With PBE+D3(BJ), we obtain for HfSnS4 (space group P-3m1) (on the lattice of HfSnSe4) an average distance from each atom to its closest neighbor of 2.600 angstrom and an avg. NN distance at the S site (3 neighbors) of 2.600 angstrom.

Calculations on Hg$_{2}$SeTe (space group R$\bar{3}$m) (in the Cd$_{2}$SeTe lattice) with DFT (PBEsol) yield an average distance from each atom to its closest neighbor of 2.884 angstrom and an avg. NN distance at the Hg site (6 neighbors) of 2.913 angstrom.

Calculations on NiBaSe$_{2}$ (space group R$\bar{3}$m) ((0001)-plane biaxial strain: +2%, cell clamped out of plane) with DFT (PBEsol) yield an average distance from each atom to its closest neighbor of 2.798 angstrom, a shortest Ni–neighbor distance in the first coordination shell of 2.666 angstrom and a maximum distance from Ni to its first-shell neighbors of 2.666 angstrom.

With DFT-LDA, we obtain for SiGe (space group P3m1) (uniaxially strained by +1% along [1$\bar{1}$00], zero transverse strain) an average distance from each atom to its closest neighbor of 2.380 angstrom, a shortest Ge–neighbor distance in the first coordination shell of 2.383 angstrom and a maximum distance from Ge to its first-shell neighbors of 2.448 angstrom.